First-principles data

compound, space group, case, functional, remark, result
Cd₄ZnSTe₂Se₂, No. 5, -, HSEsol, -, calculated E_gap 1.28 eV
Cu₂HgSiS₄, No. 31, "substitutional vanadium impurity at the silicon site, 1 out of 4", HSE06 hybrid DFT, -, calculated widest gap in the density of states around EF 1.343 eV; calculated energy gap between occupied and unoccupied states 1.343 eV; total spin magnetic moment of the cell 1 Bohr magnetons; largest local magnetic moment (spin contribution) 1.069 Bohr magnetons
delafossite YCuO2, R-3m, "Rh substituting for Cu, 25% Rh", vdW-DF-cx, "doubtful: differences from other cells or methods may come from unequal k-meshes, smearings or other settings", largest local magnetic moment (spin contribution) 1.446 Bohr magnetons
Hf₃Ti₃Ge₂Si, No. 189, "(10-10)-oriented surface, t_film = 6.0 Å", DFT (PBEsol), -, electronic density of states near the Fermi level (within about 0.2 eV) 1.370 states/eV per atom